Calculated properties

crystal, space group, system, functional, result
TiWPtAl3, Amm2, -, DFT-r2SCAN, longest center-to-vertex distance in the W coordination polyhedron 3.002 Å
MgWS4, P2/c, "(100) biaxial strain, ε = -4.5%", DFT-r2SCAN, longest center-to-vertex distance in the W coordination polyhedron 2.532 Å; strain perpendicular to the (100) plane 5.116 %